According to revPBE, HgAs2O6 (P-31m) has a lowest ω_opt(Γ) (< 0 if imaginary) of 87.10 1/cm.
According to r²SCAN, Co3Ni3Cd2C2 (P4mm) (remark: doubtful: it includes the strain energy of another functional's geometry) has an energy relative to the ordered Pmmm structure of -28.20 meV/atom.
According to Stillinger-Weber (force field), Hg3SeTe2 (P3m1) has a bulk modulus of 45 GPa.
At the MACE-MPA-0 (machine-learned potential) level, AgIn (Pm-3m) (remark: without LO-TO splitting) shows a highest optical phonon frequency at Γ of 86 1/cm.
At the HSE06 level, seifertite (silica) shows a computed bandgap of 7.7 eV. Measurements on SiO2 (phase not stated) find a band gap of 9.0 eV (300 K).
At the GW (G0W0 from PBE) level, MoSeTe (P63mc) shows a computed lowest direct bandgap of 1.545 eV.
According to PW91, hafnium silicate (Cmmm) (at p = 6 GPa) has a reciprocal of the direction-averaged inverse hole effective mass of 1.684 m_e.
According to HSE06@PBE, CaHf2O5 (Cmcm) has a computed bandgap of 6.5 eV.
According to LDA, BaSrZr2O6 (Fm-3m) has a m_e* of 0.47 m_e.
At the PET-OMat-S (machine-learned potential) level, Au4C3 (R-3m) (remark: doubtful: it relaxed to a cell whose proportions differ from the given one's by over 8%) shows a mean atomic volume of 16 Å³ per atom.
According to PBE+U, NaGdTe2 (Fd-3m) has a mean atomic volume of 33 Å³ per atom.
At the PET-OMAD-S+D3(BJ) (machine-learned potential) level, InGaPSb (Pmm2) (under biaxial strain of -1.6% in the (001) plane) (remark: without LO-TO splitting) shows a highest optical phonon frequency at Γ of 320 1/cm.